Simulation summary

formula; symmetry; system; method; remark; surface formation energy [J/m2]
(1 1 0)-oriented CuFeHf₂ surface; Fm3̄m; t_film = 6.7 Å; HSE06; doubtful: it includes the strain energy of another functional's geometry; 1.91
(1 0 1)-oriented C₂NbTa surface; I4₁/amd; t_film = 8.0 Å; HSE06; doubtful: it includes the strain energy of another functional's geometry; 2.49
(1 1 0)-oriented MgPt₂Y surface; P4/mmm; t_film = 7.3 Å; PET-MAD-S 1.6 (machine-learned potential); -; 1.08
(112̄0)-oriented LaPdPt₂Si₂ surface; P3̄m1; t_film = 10.5 Å; PBEsol; -; 1.57
(1 1 0)-oriented CN₂NbZr₂ surface; I4/mmm; t_film = 9.0 Å; PBEsol; -; 1.69
WIrRh; P21/m; (010) surface, 8.7 Å film; r2SCAN+SOC; doubtful: it includes the strain energy of another functional's geometry; 2.73
(112̄0)-oriented AlGe₂InSr surface; P3m1; t_film = 6.5 Å; r2SCAN; -; 0.75
(101̄1)-oriented Ga₂Ru₂V₃ surface; R3̄m; t_film = 10.7 Å; r2SCAN; -; 2.90
(1 0 0)-oriented NpOSe surface; P4/nmm; t_film = 5.7 Å; PBEsol; -; 1.17
(1 0 0)-oriented SiTe₄Tl₂Zn surface; I4̄2m; t_film = 4.2 Å; PBEsol; -; 0.25
MoMnAs; F-43m; (110) surface, 5.9 Å film; r2SCAN+rVV10; doubtful: it includes the strain energy of another functional's geometry; 2.15
orthorhombic TlO4Cl; Pnma; (010) surface, 8.6 Å film; HSE06; -; 0.11
(1 1 0)-oriented Pb₃SeSn₂Te₄ surface; I4/mmm; t_film = 9.5 Å; r2SCAN+rVV10; -; 0.37
(1 1 0)-oriented CuRu₄Zr₅ surface; P4/mmm; t_film = 6.8 Å; PBEsol; -; 2.16
Pb3SnS2Se2; P4/mmm; (110) surface, 6.0 Å film; r2SCAN; -; 0.12
(1 1 0)-oriented Ni₂PdZn₃ surface; P4/mmm; t_film = 7.8 Å; SevenNet-l3i5 (machine-learned potential); -; 1.33
(0001)-oriented Al₂OTi₆ surface; P3̄m1; t_film = 4.6 Å; SevenNet-l3i5 (machine-learned potential); -; 1.56
(1 0 0)-oriented OSc₂Zr surface; Cmmm; t_film = 4.8 Å; r2SCAN+D3(BJ)-ATM; -; 1.45
(1 1 1)-oriented Pd₂Si surface; Fm3̄m; t_film = 13.1 Å; r2SCAN+SOC; -; 1.02
BaSr4Ca8; C2/m; (110) surface, 10.3 Å film; HSE12; doubtful: it includes the strain energy of another functional's geometry; 0.47
(0 1 0)-oriented AgAu₄Cu₃Sn₄ surface; C2/m; t_film = 13.1 Å; HSE06; doubtful: it includes the strain energy of another functional's geometry; 0.78
(112̄0)-oriented MgO₃Zr surface; R3̄; t_film = 8.0 Å; rigid-ion Morse (force field); -; 2.11
(112̄0)-oriented beta-CNb₂ surface; -; t_film = 10.8 Å; GAM; doubtful: it includes the strain energy of another functional's geometry; 3.28
(1 1 0)-oriented La₃Zn₂ surface; I4/mmm; t_film = 7.9 Å; PBEsol; -; 0.86